First-principles data

crystal; case; method; remark; result
α-cristobalite SiO₂(101) surface with 4.9 single silanol groups/nm²; reaction O-H* + SiMe3(NHSiMe3) + MeNH2 → O-SiMe3* + SiMe3(NH2) + MeNH2 (first ligand exchange), simulation cell of area 1.63 nm²; HSE06-D3(BJ)//r2SCAN+rVV10 with a ωB97M-V cluster correction; "r2SCAN+rVV10 missed its lab check on barriers; a higher saddle may lie on the way; a lower path may exist; the saddle covers only a later part of the step; the saddle covers only part of the step"; reverse activation barrier from an intermediate 0.14 eV
Si(111), with one F on each top Si atom; "etch step Cl2(g) → Cl (on a further Si) + Cl (on a further Si), with the surface's Si-Si and Si-Si parted, and Si-F formed (the first reaction of Cl2 near the Si-Si back bond of (*Si)SiF3; once the site has reacted with 2 F2), 1.15 nm² cell"; RPBE//r2SCAN+rVV10; "r2SCAN+rVV10 missed its lab check on barriers; a ligand bridges two atoms, which the equation doesn't show; an adsorbed atom starts beneath the surface; another bond may react more easily"; reverse barrier height 1.28 eV